Computed values

crystal	space group	system	functional	remark	result
ordered MoS1.5Se0.5	P3m1	neutral sulfur-on-molybdenum antisite (next to 6 S), supercell size: 24 atoms	hybrid DFT (HSE06)	doubtful: the moment doesn't fit the electron count, so bands are partly filled on this k-mesh	computed energy gap between occupied and unoccupied states 0.000 eV; total spin moment m_s of the cell 1.5 μB; maximum local spin moment 0.267 μB
Ga2InP3	P3m1	gallium-site silicon (site 1 of 2), 1 out of 8	B3LYP	-	computed energy gap between occupied and unoccupied states 0.000 eV
Li6SbBi	R-3m	neutral antimony-site vacancy, biaxial ε_∥ = -0.5% in (0001) ({111} in cubic indices), 32 atoms/cell	B3LYP	-	computed energy gap between occupied and unoccupied states 0.374 eV; total spin moment m_s of the cell 1 μB; maximum local spin moment 0.019 μB
ordered Sb2Se1.5Te1.5	P-1	-	hybrid DFT (HSE06)	doubtful: the step to a band edge, which was taken from another method's bands, may not hold here	computed energy gap between occupied and unoccupied states 0.000 eV
ordered Ge0.625Si0.375	Cm	-	GFN1-xTB (tight binding)	-	computed energy gap between occupied and unoccupied states 0.073 eV
Ba2CaMoO6	I4/m	neutral molybdenum-site vacancy, supercell size: 40 atoms	B3LYP	-	computed energy gap between occupied and unoccupied states 1.785 eV; total spin moment m_s of the cell 6 μB; maximum local spin moment 0.930 μB
MoSSe	P3m1	molybdenum-site vanadium (site 3 of 4), x_V = 25%	DFT (r2SCAN)	-	computed energy gap between occupied and unoccupied states 0.000 eV
CaGa2P2	P63/mmc	neutral Ca vacancy, 30-atom cell	DFT (LDA)	-	computed energy gap between occupied and unoccupied states 0.000 eV
ordered Si0.5Ge0.5	P2/m	germanium-site carbon (next to 1 Ge and 3 Si), 1 out of 12	DFT (r2SCAN)	-	computed energy gap between occupied and unoccupied states 0.126 eV
Cd3Hg3Se5Te	P3m1	mercury-site indium (site 1 of 3), x_In = 16.7%	DFT (PBEsol)	-	computed energy gap between occupied and unoccupied states 0.000 eV
ordered W0.5Mo0.5Te2	P-6m2	neutral tellurium-on-tungsten antisite, supercell size: 24 atoms	HSEsol	-	computed energy gap between occupied and unoccupied states 0.000 eV
ordered FeGa1.5Al1.5	P2/m	neutral gallium-site vacancy (site 1 of 3), supercell size: 32 atoms	DFT (PBE)	doubtful: the moment doesn't fit the electron count, so bands are partly filled on this k-mesh	computed energy gap between occupied and unoccupied states 0.000 eV
Y3Au3Sb4	I-43d	neutral antimony-site vacancy, supercell size: 40 atoms	DFT (PBEsol)	doubtful: the moment doesn't fit the electron count, so bands are partly filled on this k-mesh	computed energy gap between occupied and unoccupied states 0.000 eV
Ca2AuN	Cmcm	-	DFT (PBEsol)	-	computed energy gap between occupied and unoccupied states 0.000 eV
Y2ScInN4	Pmmm	Si substituting for N (next to 2 In, 2 Sc and 2 Y), 1 in 16	DFT (LDA)	-	computed energy gap between occupied and unoccupied states 0.000 eV
delafossite AgInO2	R-3m	neutral fluorine at an interstitial site, supercell size: 28 atoms	DFT (PBE)	-	computed energy gap between occupied and unoccupied states 0.000 eV